- (2×2) phase of fcc-site O on Ir(111) at 1/4 ML coverage, surface Ir atom (bonded to O and 9 Ir, and to I of the adsorbate; 1.2 Å below the adsorbate-free surface's top heavy atom; one of 2 alike) beside intact adsorbed TiI4, adsorbed at an areal density of 0.98/nm²: r2SCAN+rVV10 (remark: at best metastable, as a reacted form is lower; a bond of the surface opens) bond length d(Ir-O) 2.02 Å, minimum Ir–Ir bond length 2.58 Å, max. Ir-Ir bond distance 2.97 Å, d(Ir–I_ads) 2.80 Å